CdBr2 (cadmium dibromide) (R-3m), isolated sheet, 3-layer slab | MVS | ionization potential (IP): 7.99 eV